Computed values

Task: estimate the r²SCAN+rVV10 result for Li3AlH6 (R-3).
Answer: magnetization M 0.00 μB per atom

Q: What does DFT-r2SCAN give for BiGa2S4 (P4/nnc, No. 126)?
A: The magnetization M is 0.00 μB per atom.

Q: What does DFT-r2SCAN give for Ruddlesden–Popper Sr3Zr2O7 (Cmc2_1, No. 36)?
A: The magnetization M is 0.00 μB per atom.

Task: estimate the rev-vdW-DF2 result for Sb3SiSe6 (R3).
Answer: magnetization M 0.00 μB per atom

Task: estimate the DFT-r2SCAN result for Bi2RuO6 (P4_2/mnm, No. 136).
Answer: magnetization M 0.00 μB per atom

Q: What does DFT-r2SCAN give for SmTh3N4 (Pm-3m, No. 221) (remark: 4f moments left out)?
A: The magnetization M is 0.00 μB per atom.

Task: estimate the r²SCANh result for In2MoO6 (P321).
Answer: magnetization M 0.00 μB per atom

Q: What does DFT-HSE06 give for PbBiVO5 (P-1)?
A: The magnetization M is 0.00 μB per atom.